We ran harmonic transition-state theory on r²SCAN+rVV10//rev-vdW-DF2 on the decomposition of chemisorbed or physisorbed N2H4 to surface-bound NH2NH and H on Hf/N-terminated HfN(100) (remark: the same calculation in rev-vdW-DF2 missed its lab check on barriers; the program warned about an electronic state; the barrier may be too low, as DFT didn't follow the whole path) and found that its 200 °C forward rate constant, log10(k/s⁻¹) is 7.3, its 300 °C forward rate constant, log10(k/s⁻¹) is 8.2, its 400 °C forward rate constant, log10(k/s⁻¹) is 8.9 and its log10 of the backward rate constant in site⁻¹ s⁻¹ at 300 °C and unit coverages is -3.0.
When the reaction Ir(MeCp)(chd)* → Ir(cyclo[CH2CHCHCHCHCH])(MeCp)* + H* on Ir(111) precovered with 7.4 O per nm² (1.61 nm² cell, chd: 1,3-cyclohexadiene) is calculated with harmonic transition-state theory on r²SCAN+rVV10//rev-vdW-DF2 (remark: the same calculation in rev-vdW-DF2 missed its lab check on clean surfaces' barriers; an adsorbed state may be short-lived; may be too fast, as any rise to the separated fragments isn't counted), the 200 °C forward rate constant, log10(k/s⁻¹) is 10.2, the 300 °C forward rate constant, log10(k/s⁻¹) is 10.7 and the 400 °C forward rate constant, log10(k/s⁻¹) is 11.1.
We ran transition-state theory on r²SCAN on r²SCAN+rVV10 geometries on one H2 molecule in Si46N32C26H28 model of a-SiCN:H at 21 at% H (remark: not checked against measurements; the glass is a bond-switching model; for the intact gas, which may also react with the glass; uncertain by an order of magnitude or more; a real film may be far more permeable) and found that its log₁₀[P/(mol m⁻¹ s⁻¹ Pa⁻¹)] for the dilute gas at 25 °C, 5-cell median is -31.1, its log₁₀[P/(mol m⁻¹ s⁻¹ Pa⁻¹)] for the dilute gas at 200 °C, 5-cell median is -24.5 and its log₁₀[P/(mol m⁻¹ s⁻¹ Pa⁻¹)] for the dilute gas at 400 °C, 5-cell median is -21.2.
We ran PBEsol on rescaled r²SCAN geometries on a pair of substitutional zirconium (replacing copper) and interstitial hydrogen atoms in Cu (Fm-3m, #225) (108-atom host supercell) (remark: not checked against measurements) and found that its binding energy (most stable structure identified, positive for attraction and negative for repulsion) is 0.029 eV.
When a free-standing (010) film of 5 cation layers cut from monoclinic (P21/c) HfO2 (bare) is calculated with r²SCAN+rVV10 (remark: not checked against measurements; it may have no barrier to the lower form; only metastable), the interlayer separation Δz between cation planes 1 and 2 (plane 1 on the higher-vacuum-level side) is 2.381 Å, the interlayer separation Δz between cation planes 2 and 3 (plane 1 on the higher-vacuum-level side) is 2.627 Å, the interlayer separation Δz between cation planes 3 and 4 (plane 1 on the higher-vacuum-level side) is 2.588 Å and the interlayer separation Δz between cation planes 4 and 5 (plane 1 on the higher-vacuum-level side) is 2.585 Å.
When Y adsorbed on free-standing single-layer 2H-MoS2 is calculated with r²SCAN+rVV10 (remark: a further charge may be stable), the stable charge state at midgap Fermi level is 1 e.
When CHCHC(O)CHC adsorbed on Ru(0001) is calculated with optB88-vdW//rev-vdW-DF2 (remark: the same calculation in rev-vdW-DF2 missed its lab check), the E_form (ref. CH4(g), H2O(g), H2(g)) is 4.62 eV.
We ran optB88-vdW//rev-vdW-DF2 on the reaction Al(CH2CHCH2)I2* → AlI2* + CH2CHCH2* on Al/Rh-terminated RhAl(110) (remark: the same calculation in rev-vdW-DF2 missed its lab check) and found that its transition-state energy relative to the adsorbed reactant is 1.08 eV and its transition-state energy referenced to the vapour-phase reactant is -2.34 eV.
When interstitial N in beta-Si3N4 (P63/m) (charge -2, spin 1/2, about C1 symmetry) is calculated with HSE06 (remark: this charge is never the stable one), the summed spin population Σρ(N) is 1.00 electrons and the summed spin population Σρ(Si) is 0.00 electrons.
We ran r²SCAN on r²SCAN+rVV10 geometries on the reaction Si-Si + HCl → Si-Cl + H-Si of one molecule with one Si-Si bond in amorphous Si40C44H60 (SiC:H, [H] = 42 at.%) (at one 2.39 Å bond picked as typical, with the attacked Si bonded to 2 C and 2 Si, and the leaving Si to 1 H, 2 C and 1 Si at angles of 98°, 116° and 116° to the bond) (remark: the same calculation in r2SCAN+rVV10 missed its lab check on reaction energies; the glass is a bond-switching model) and found that its reaction energy relative to the gas-phase molecule and the pristine glass (negative = exothermic) is -0.31 eV.
When an O atom (bonded to 2 Si at 1.61 to 1.62 Å with an angle of 125°; 2.3 Å into the amorphous SiO2 from the SiO2/HfO2 interface nearest the channel's upper face) in a stack of lanthanum-doped HfO2/SiO2 on (001) silicon is calculated with PBEsol ΔSCF on HSE06 geometries (remark: atoms' shifts narrowly missed their lab check; one small model of the interface), the O 1s core-level shift relative to the mean binding energy inside the amorphous SiO2 on the channel's top face is -0.11 eV, the initial-state term of the O 1s XPS chemical shift, measured from the mean peak position within the amorphous SiO2 layer on the upper channel surface is -0.13 eV and the core-hole screening component of the oxygen 1s XPS shift from the mean peak position inside the amorphous SiO2 covering the channel's top face is 0.02 eV.
When an O atom (bonded to 4 Zn; to 3 Zn without the defect; 3.60 Å from the defect) at interstitial H (charge +1; as a hydroxyl; nearest metals Zn at 2.5 Å, Zn at 2.5 Å, In at 2.7 Å, In at 2.9 Å and Zn at 3.1 Å) in amorphous In-Zn-O with In:Zn = 1:2 is calculated with r2SCAN (remark: not checked against measurements; a learned potential made the glass; includes a lasting rearrangement of the glass; without the cell's charged background, about 0.2 eV higher per unit of positive charge; with the core hole its sign may differ), the ΔE_B(O 1s, initial state) with respect to the pristine-film O average is -0.01 eV and the initial-state O 1s core-level binding energy shift relative to the same atom in the defect-free structure is 0.27 eV.
We ran HSE06 on r²SCAN+rVV10 geometries on the 180° domain wall on (100) in polar orthorhombic (Pca21) Hf0.5Zr0.5O2 (with the tetragonal pattern kept and the polar layers in register, cations ordered in planes that alternate along c, at -3% biaxial strain across the polar axis) (remark: not checked against measurements; the cell's two walls differ) and found that its domain wall energy per unit area is 265 mJ/m² and its E_m of the whole wall for one step, with O retained in its cation tetrahedron is 62.7 mJ/m².
We ran r²SCAN+rVV10//rev-vdW-DF2 on CH2OH on a tetragonal MoSi2(110) surface terminated by both Mo and Si atoms (remark: the same calculation in rev-vdW-DF2 missed its lab check) and found that its E_form (ref. CH4(g), H2O(g), H2(g)) is 1.14 eV.
When 4L WS2 in the AbA/CaC/AbA/BcB stacking sequence (stacking notation starts at the bottom, capitals mark anions) is calculated with LDA (remark: not checked against measurements), the lattice constant (fixed at the monolayer value) is 3.131 Å, the electrostatic potential difference (vacuum above minus vacuum below) is -78.9 mV and the vertical 2D polarization (up is positive) is -0.699 pC/m.
We ran ωB97M-V//PBE0-D3(BJ) on the gas-phase reaction GaCl2(NHiPr) → GaCl2(NH2) + propene (remark: not checked against measurements) and found that its ΔH_298K for the reaction is 67.4 kJ/mol, its reaction Gibbs free energy at 298 K and 1 bar is 14 kJ/mol, its reaction Gibbs free energy at 500 K and 1 bar is -25 kJ/mol and its reaction Gibbs free energy at 700 K and 1 bar is -64 kJ/mol.
When the gas-phase dissociative electron attachment e⁻ + MoOCl(NEt2) → MoO(NEt2) + Cl⁻ is calculated with PBE0-D3(BJ)//ωB97X-D3(BJ) (remark: not checked against measurements; a ground state's spin is unsure), the 0 K thermochemical limit for the reaction is 0.90 eV.
We ran r²SCAN+rVV10 on one Pd atom on a free-standing h-BN monolayer with a four-atom vacancy (one N atom plus its three nearest neighbors removed) (remark: this method missed its lab check) and found that its binding energy at the most stable site, relative to the free atom (positive = bound) is 6.30 eV, its energy relative to bulk Pd at its deepest site is -1.86 eV and its energy at the most stable site relative to an adatom on the pristine sheet is -5.01 eV.
When a Zn atom (bonded to 4 O; 2.67 Å from the defect) at an O vacancy holding two H (charge +2; as one H on metal and a hydroxyl; the missing O was bonded to 3 In and 1 Zn; nearest metals In at 2.0 Å, In at 2.3 Å, In at 2.4 Å, Zn at 2.4 Å and Zn at 3.0 Å) in amorphous form of InGaZnO4 is calculated with r2SCAN (remark: not checked against measurements; a learned potential made the glass; without the cell's charged background, about 0.2 eV higher per unit of positive charge; with the core hole its sign may differ), the ΔE_B(Zn 1s, initial state) with respect to the pristine-film Zn average is -0.19 eV and the initial-state Zn 1s core-level binding energy shift relative to the same atom in the defect-free structure is 0.23 eV.
We ran r²SCAN with semicore states on an O atom (bonded to 3 Ga at 1.85 to 1.96 Å) (the higher in coupling of 2 such) in amorphous In-Ga oxide (In:Ga = 1:5) (defect-free, quenched sample 1) (remark: such values missed their lab check; a learned potential made the glass) and found that its ¹⁷O quadrupolar coupling constant C_Q is 4.93 MHz.
When V_N near the Al2O3/GaN(0001) interface (6.2 Å into the GaN from interface 2, the N face, (000-1), of GaN against Al2O3, total charge +1, reaction: the N vacancy + H2 → 2 H on its cations) is calculated with r²SCAN + harmonic transition-state theory (remark: one path at one site in one model; only H's modes are counted; no tunnelling; not checked against measurements), the k_H/k_D for the reverse reaction at 125 °C is 1.4 and the k_H/k_D for the reverse reaction at 400 °C is 1.4.
When the gas-phase reaction Ti(N(CH3)2)2Cl2 → TiH(N(CH3)2)Cl2 + CH3NCH2 is calculated with transition-state theory on PBE0-D3(BJ) with Lindemann falloff (remark: the same calculation in ωB97M-V missed its lab check on main-group rates; the saddle lies below the separated products), the log10(k/s⁻¹) at 300 °C and 100 Pa N2 is -6.5.
We ran RPBE//r²SCAN+rVV10 on the reaction Al(OCH3)* + F* + CH3OH(g) → Al(OCH3)2* + HF(g) at a top Al atom (originally bonded to 3 F and 3 O) on fluorinated α-Al2O3(0001) with 10.2 F/nm² (restructured surface, 1.37 nm² supercell) (remark: not checked against measurements; the starting site has a lower form; the surface has many rebuilt forms, and lower ones may exist) and found that its energy of reaction for ligand uptake is 0.17 eV.
We ran HISS on oxygen vacancy in amorphous indium–gallium–zinc oxide (In:Ga:Zn atomic ratio 10:1:1) (simulation cell of 177 atoms, sample ID 7) (remark: a learned potential made the glass; not checked against measurements; the highest saddle's energy is only estimated; corrected for the glass's own relaxation) and found that its long-range E_m from the lowest-energy site in the +2 charge state is 1.30 eV.